Crystal & Case & Method & Remark & E_final − E_initial (relaxed slab + outgoing species at rest vs. untouched slab + free projectile) [eV] \\
\hline
(100) face of Si0.5Ge0.5 with a dimer reconstruction of 2×1 periodicity and one chemisorbed chlorine per dimer atom & one impact of a neutral 15 eV Ar atom, polar angle 0°, aim 0.1 Å from highest Si, trajectory clearing Cl at 1.9 Å above the top by 0.64 Å and Si at the top by 0.10 Å, T_slab = 0 K & r²SCAN & not checked against measurements; a longer run might end differently; one trajectory, not a mean & 3.29 \\